First-principles data

With r²SCAN+rVV10, we obtain for the band of the O-H stretch of OH bonded to Hf (one mode per cell) at the reacting site after the step (O)2HfCl2* + H2O → (O)2HfCl(OH)* + HCl (earlier: HfCl4 binds at O-H and loses Cl as HCl, then the grafted group loses Cl as HCl to another O-H) on OH-terminated amorphous SiO₂ (4.1 OH nm⁻²) (1.5 nm² per periodic cell) (remark: one small patch, and a learned potential made the glass; the product may have lower forms) a mean length of the stretching bonds of 0.957 Å and a Cartesian force constant between the bond's two atoms (along the bond) of 51.9 eV/Å².
With rev-vdW-DF2, we obtain for the band of the C-C stretch of CH bonded to two C and Ru (mixed with the bend of CH bonded to two C and Ru; 3 modes per cell) at the reacting site after the step O-H* + Ru(EtCp)(dmpd) → O-Ru(EtCp)* + Hdmpd (dmpd = 2,4-dimethylpentadienyl) on hydroxylated monoclinic HfO₂(1̄11) with terminal and bridging OH densities of 2.3 and 2.3 nm⁻² respectively (1.3 nm² per periodic cell) (remark: the product may have lower forms) a mean length of the stretching bonds of 1.440 Å.
Calculations on the band of the symmetric Ru-C stretch of CH3 bonded to three Ru (one mode per cell) at the reacting site before the step Me* → CH2* + H* (earlier: Me is adsorbed alone) on bare Ru(0001) (1.0 nm² cell) with r²SCAN+rVV10 yield a mean length of the stretching bonds of 2.286 Å and a Cartesian force constant between the bond's two atoms (along the bond) of 2.1 eV/Å².
With rev-vdW-DF2, we obtain for the band of the symmetric N-H stretch of NH2 bonded to Hf (2 modes per cell) at the reacting site after the step N-Hf(NH2)(NMe2)2* + NH3 → N-Hf(NH2)2(NMe2)* + HNMe2 (earlier: Hf(NMe2)4 binds at N-H and loses NMe2 as HNMe2, then NH3 replaces the grafted group's NMe2 with NH2, releasing HNMe2) on β-Si₃N₄(0001) surface terminated with 6.0 NH₂ and 6.0 NH per nm² (1.5 nm² per periodic cell) (remark: the product may have lower forms) a mean length of the stretching bonds of 1.022 Å.
With rev-vdW-DF2, we obtain for the band of the O-H stretch of weakly hydrogen-bonded OH bonded to two Al (the highest in wavenumber of 3 such; 2 modes per cell) at the reacting site after the step Ru(dmbd)(CO)3 → Ru(dmbd)(CO)2* + CO (dmbd = 2,3-dimethylbutadiene) on hydroxylated α-Al₂O₃(0001) surface with 15.3 bridging OH groups per nm² (1.4 nm² per periodic cell) (remark: the product may have lower forms) a mean length of the stretching bonds of 0.968 Å.
Calculations on the band of the Ge-Si stretch of SiH3 bonded to Ge (mixed with the motion of the slab's own bonds; one mode per cell) at the reacting site after the step SiH3CH3(g) → SiH3* + CH3* (at the two atoms of one dimer (bare Si and bare Ge)) on Si(001)-2×1 with all other surface sites capped by H (2.4 nm² per periodic cell) with rev-vdW-DF2 (remark: the product may have lower forms) yield a mean length of the stretching bonds of 2.386 Å.
With DFT (PBEsol), we obtain for the band of the C-H stretch of CH2 bonded to three Mo (the higher in wavenumber of 2 such; one mode per cell) at the reacting site after the step Me* → CH2* + H* (earlier: Me is adsorbed alone) on bare Mo(110) (1.1 nm² cell) (remark: the product may have lower forms) a mean length of the stretching bonds of 1.107 Å.
Calculations on the band of the symmetric W-Cl stretch of Cl bonded to Ir and W (one mode per cell) at the reacting site after the step WCl5 → WCl4* + Cl* on bare Ir(111) (1.0 nm² cell) with r²SCAN+rVV10 (remark: the product may have lower forms) yield a mean length of the stretching bonds of 2.398 Å and a Cartesian force constant between the bond's two atoms (along the bond) of 7.0 eV/Å².
With DFT (PBEsol), we obtain for the band of the antisymmetric Ru-C stretch of CH bonded to two C and Ru (2 modes per cell) at the reacting site after the step RuCp2 → Ru(C5H5)* + C5H5* on clean Cu(111) surface (0.9 nm² per periodic cell) (remark: the product may have lower forms) a mean length of the stretching bonds of 2.146 Å.
Calculations on the band of the antisymmetric Zn-O stretch of O bonded to Hf and two Zn (one mode per cell) at the reacting site before the step O-H* + O-HfCl3* → (O)2HfCl2* + HCl (earlier: HfCl4 binds at O-H and loses Cl as HCl) on OH-terminated amorphous InGaZnO₄ (6.9 OH nm⁻²) (1.2 nm² per periodic cell) with r²SCAN+rVV10 (remark: one small patch, and a learned potential made the glass) yield a mean length of the stretching bonds of 1.970 Å and a Cartesian force constant between the bond's two atoms (along the bond) of 5.5 eV/Å².
With DFT (PBEsol), we obtain for the band of the Mo-O stretch of O bonded to Mo (mixed with the bend of OH bonded to Si; one mode per cell) at the reacting site after the step O-H* + MoO2Cl2 → O-MoO2Cl* + HCl on 4H-SiC(0001), with one OH on each top Si atom (1.0 nm² cell) (remark: an idealized termination; the product may have lower forms) a mean length of the stretching bonds of 1.702 Å.
Calculations on the band of the antisymmetric Rh-O stretch of O bonded to C and three Rh (mixed with the skeletal bend at Rh bonded to O and 9 Rh; 2 modes per cell) at the reacting site before the step OMe* → O* + CH3* (earlier: OMe is adsorbed alone) on bare Rh(111) (1.0 nm² cell) with rev-vdW-DF2 yield a mean length of the stretching bonds of 2.134 Å.